Simulation summary

[r2SCAN] S substituting for Co at the Σ9 (221)[1-10] symmetric tilt grain boundary in fluorite CoSi2, substituting on the most open Co site, one solute atom per 1.27 nm² (remark: not checked against measurements): E_seg relative to a substitutional site in bulk CoSi₂ (negative if bound) = 0.18 eV
[r2SCAN] Sb substituting for Si at the coincidence interface of Si-terminated CoSi2(111) with β-Si3N4(0001), one solute atom per 0.49 nm², matched at 4:1 surface cells, rotated by 0°, Si3N4 strained by -1.2% and -1.2% (remark: not checked against measurements; an idealized interface, with no sites tried inside the Si3N4): minimum segregation energy over all sites, relative to a substitutional site in bulk CoSi₂ (negative if bound) = -0.22 eV
[r2SCAN] Al substituting for Co at the coincidence interface of Si-terminated CoSi2(111) with Ta-terminated WC-type TaN(0001), substituting for Co 1.2 Å from the interface plane, one solute atom per 0.86 nm², matched at 7:12 surface cells, rotated by 10.9°, TaN strained by -2.2% and -2.2% (remark: not checked against measurements; an idealized interface, with no sites tried inside the TaN): E_seg relative to a substitutional site in bulk CoSi₂ (negative if bound) = -0.14 eV
[RPBE] Al substituting for Co at the coincidence interface of Si-terminated CoSi2(111) with Ti(0001), one solute atom per 0.86 nm², matched at 7:12 surface cells, rotated by 10.9°, Ti strained by -2.2% and -2.2% (remark: not checked against measurements; an idealized interface, with no sites tried inside the Ti; the partner has distorted; the interface was relaxed in a higher electronic state): minimum segregation energy over all sites, relative to a substitutional site in bulk CoSi₂ (negative if bound) = -0.50 eV